{"formula": "FeCs₂BrF₆", "sg": "No. 139", "case": "+2.4% strain applied along the [110] axis", "xc": "LDA+U", "highest spin magnetic moment among all atomic sites [μ_B]": 4.153, "strain energy Es [meV per atom]": 1.899, "uniaxial stress (+ tensile, − compressive) [GPa]": 1.311}
{"formula": "Ir4Cu5Al3", "sg": "P3m1", "xc": "PBEsol", "DOS within ~0.4 eV of EF [states/eV per atom]": 0.546}
{"formula": "ordered Mg₀.₆Hg₀.₄Se₀.₄Te₀.₆", "sg": "No. 44", "xc": "PBEsol", "incompressibility [GPa]": 42}
{"formula": "TaAs", "sg": "No. 109", "case": "-1% strain applied along the [100] axis", "xc": "HISS", "V/N [Å3/atom]": 16.9}
{"formula": "PdRh3Ni4As2P2", "sg": "P1", "xc": "HSE12", "DOS within ~0.4 eV of EF [states/eV per atom]": 0.226}
{"formula": "AuAgCaSiTe₃Se", "sg": "No. 1", "xc": "PET-OMat-S (machine-learned potential)", "Hill-averaged shear modulus GH [GPa]": 6.43, "isotropic Young's modulus in the Voigt–Reuss–Hill (VRH) scheme [GPa]": 16.99, "ν_VRH": 0.320, "longitudinal sound velocity vl (polycrystalline) [km s⁻¹]": 2.076, "transverse sound velocity vt of the polycrystalline aggregate [km s⁻¹]": 1.067, "θD from elastic constants [K]": 113.7}
{"formula": "YSb₂O₄Cl", "sg": "No. 123", "xc": "PBEsol", "remark": "without LO-TO splitting", "highest Γ-point phonon frequency [cm-1]": 549}
{"formula": "Y3Hg4Al2", "sg": "C2/m", "xc": "PBEsol", "V/N [Å3/atom]": 22.3}
{"formula": "InVO4", "sg": "Cmcm", "case": "+3% biaxial strain in the (001) plane", "xc": "HSE06", "longest In–neighbour distance in the first coordination sphere [Å]": 2.196, "strain perpendicular to the (001) plane [%]": -2.240}
{"formula": "ordered Ba₀.₅Ca₀.₅SnO₃", "sg": "No. 123", "xc": "HSE06@PBE", "computed min. direct gap [eV]": 3.724}
{"formula": "NbZr₂Ge₂", "sg": "No. 127", "xc": "HSE06", "remark": "doubtful: it includes the strain energy of another functional's geometry", "formation enthalpy [eV atom⁻¹]": -0.88}
{"formula": "Zn₂SnHgTe₄", "sg": "No. 12", "xc": "r2SCAN", "V/N [Å3/atom]": 26.7}
{"formula": "Ti2Ag", "sg": "I4/mmm", "case": "-0.75% uniaxial strain along [001]", "xc": "MACE-MPA-0 (machine-learned potential)", "V/N [Å3/atom]": 17.2}
{"formula": "BiPd₅", "sg": "No. 67", "case": "+2.25% strain applied along the [100] axis", "xc": "HSE06", "computed energy gap [eV]": 0.00}
{"formula": "SnGa₅Ba₅", "sg": "No. 187", "case": "ε_biax = +2.4% in the (0001) plane", "xc": "HSEsol+SOC", "computed energy gap [eV]": 0.00}
{"formula": "MgCaSb", "sg": "No. 139", "xc": "HSE06", "computed energy gap [eV]": 0.00}
{"formula": "RhIrSi₂", "sg": "No. 11", "case": "ε_biax = -0.5% in the (010) plane", "xc": "AM05", "remark": "doubtful: the average over energy may be far from the value at the Fermi level itself, and can even change the other way", "DOS within ~0.2 eV of EF [states/eV per atom]": 0.363}
{"formula": "MoRuCo4", "sg": "F-43m", "xc": "r2SCAN", "DOS within ~0.2 eV of EF [states/eV per atom]": 0.787, "spin polarization ratio near the Fermi energy [%]": -56.37, "highest spin magnetic moment among all atomic sites [μ_B]": 1.893}
{"formula": "MoNb", "sg": "No. 12", "xc": "HSE06", "formation enthalpy [eV atom⁻¹]": -0.12}
{"formula": "NiVO4", "sg": "Imma", "xc": "r2SCAN", "longest Ni–neighbour distance in the first coordination sphere [Å]": 2.083}
{"formula": "HfO₂", "sg": "No. 225", "case": "using the AmO₂ cell parameters", "xc": "PBEsol", "min. optical phonon freq. at Γ (imag. as negative) [cm-1]": -82.44}
{"formula": "Sn6TeSe", "sg": "Pmm2", "case": "+1.6% biaxial strain in the (010) plane", "xc": "PBEsol", "longest Sn–neighbour distance in the first coordination sphere [Å]": 3.288, "strain perpendicular to the (010) plane [%]": -0.299}
{"formula": "Ag₃Sr", "sg": "No. 59", "xc": "r2SCAN", "DOS within ~0.2 eV of EF [states/eV per atom]": 0.356, "structural energy difference relative to the R-3m form [meV per atom]": -0.74}
{"formula": "C₈H₆N₂O₂Te₄", "sg": "No. 2", "case": "2 GPa", "xc": "r2SCAN+D3(BJ)", "V/N [Å3/atom]": 12.8}